SrTiO3 in the perovskite structure with 1 La and 1 Al substituting for Sr and Ti, respectively, per 4 f.u., lowest arrangement found, (001) film at -2% biaxial strain, space group P2 by DFT (PBEsol) (remark: not checked against measurements; for one orientation of the dopants) -> minimum Γ-point optical phonon wavenumber (20-atom cell, without LO/TO splitting) 71 cm⁻¹, highest optic-mode wavenumber at the Brillouin-zone centre (cell of 20 atoms, LO–TO splitting omitted) 824 cm⁻¹
tungstenite (tungsten disulfide) [P6_3/mmc], interstitial hydrogen atom complexed with a vacancy on the sulfur sublattice (H_i–V_S), 2H polytype, at the measured lattice, charge +1, C3v symmetry by DFT (PBEsol) -> average distance between the defect H atom and 3 neighboring W atoms 2.043 Å
nitrogen vacancy near the SiO2/GaN(1-100) interface, 0.5 Å into the GaN from interface 1 by HISS (remark: one site in one model; shallow levels aren't counted; the defect moves or rebonds away from this site; includes a wider rearrangement of the stack; the carrier is trapped on other atoms nearby) -> preferred charge state in the p-type limit (Fermi level at the GaN VBM) 3 e, stable charge q at the GaN conduction-band edge Fermi level position -1 e
surface reaction HCl_ad → Cl_ad + H_ad on Ir(111) in the presence of 5.8 preadsorbed O per nm², 1.03 nm² cell by harmonic transition-state theory on RPBE//rev-vdW-DF2 -> log10 of the backward rate constant in site⁻¹ s⁻¹ at 300 °C and unit coverages 6.7
clean NiAl(110) slab, C atom (in C5O5W; bonded to O and W, and to Ni of the surface) of reacted W(CO)6 (split into C5O5W (on Al and Ni) and CO (on Ni)), coverage 1.08 per nm² by PBEsol ΔSCF on r²SCAN+rVV10 geometries (remark: its lab check passed, but had no case like this; other products may be lower) -> Fermi-referenced C 1s XPS binding energy calibrated to a single measured peak 285.63 eV
gas-phase dissociative electron attachment e⁻ + Sn(OMe)3 → Sn(OMe)2 + OCH3⁻ by r²SCAN-D4//ωB97X-D3(BJ) (remark: not checked against measurements) -> thermodynamic threshold (T = 0 K) -0.15 eV
[Ni(C2H8N2)2(H2O)2]2+ (solvent: water), octahedral, triplet, ligand bound by 4 amine N; ligand, in any protonation state: ethylenediamine by B3LYP-D4/C-PCM with no outer waters -> largest harmonic vibrational wave number ν̃ 3831 cm⁻¹
a Si dangling bond (backed by two Si and one Ge) with added F near the interface of HfO2/SiO2 on Si0.75Ge0.25(001) strained to Si, 0.5 Å into the Si0.75Ge0.25 from interface 1, the upper (001) face of Si0.75Ge0.25 against SiO2 by HSE06 hybrid DFT (remark: one site in one model; the site was built around H, so may be tight; a lower structure may be missing; not checked against measurements) -> passivation energy ΔE_pass w.r.t. molecular F2 at E_F − E_VBM = E_g/2 in Si0.75Ge0.25 (< 0 if exothermic) -4.91 eV, passivation reaction energy (negative if exothermic) from HF, releasing 1/2 H2 (Fermi level at mid-gap of Si0.75Ge0.25) -2.01 eV